Task: estimate the revPBE0 result for monoclinic InB3P2Sb2 [No. 5].
Answer: computed bandgap energy 1.22 eV

Task: estimate the HSE06 result for Sr3VPO8 [R3m].
Answer: computed bandgap energy 5.63 eV

Task: estimate the LDA (VWN) result for hexagonal NbIrCo [No. 194] (+1.2% uniaxial strain along [11-20]).
Answer: computed bandgap energy 0.00 eV

Task: estimate the AM05 result for tetragonal Si5C3 [No. 121] (+3% uniaxial strain along [001], other dimensions held).
Answer: computed bandgap energy 0.22 eV